Calculated properties

We ran r2SCAN meta-GGA on YTiC (P4/nmm) (on the lattice of YTiO) and found that its DOS near E_F (about ±0.2 eV) is 0.732 states/eV per atom. We ran HSE06 hybrid DFT on tetragonal Ag2Cu2TiTe4 (I-42m) (remark: without LO-TO splitting) and found that its maximum zone-center phonon frequency (no LO-TO splitting) is 277 cm^-1. When tetragonal Nb2Ni (I4/mcm) (+1.6% biaxial strain in the (100) plane) is calculated with MACE-MPA-0 (machine-learned potential) (remark: without LO-TO splitting), the maximum zone-center phonon frequency (no LO-TO splitting) is 237 cm^-1. We ran r2SCAN+D3(BJ) on hexagonal phosphorus(III) chloride (P63) (remark: without LO-TO splitting) and found that its maximum zone-center phonon frequency (no LO-TO splitting) is 499 cm^-1. We ran r2SCAN meta-GGA on tetragonal MgZr4Zn (P4/mmm) and found that its electron-phonon resistivity at 300 K is 66 uOhm cm. We ran r2SCAN meta-GGA on delafossite copper indium oxide (+1.5% uniaxial strain along [11-20]) and found that its lowest ω_opt(Γ) (< 0 if imaginary) is 127.1 cm^-1. When tetragonal NiCu6Zn (P4/mmm) is calculated with r2SCAN meta-GGA, the phonon-limited in-plane resistivity ρ_ab at 300 K is 4.290 uOhm cm, the c-axis electron-phonon resistivity at 300 K is 3.655 uOhm cm, the electron-phonon coupling strength λ is 0.147 and the electron mean free path (EMFP) at 300 K is 23.47 nm. When Sr2VWO6 (Fm-3m) is calculated with vdW-DF-cx (remark: not the ground state), the calculated bandgap energy is 0.0 eV.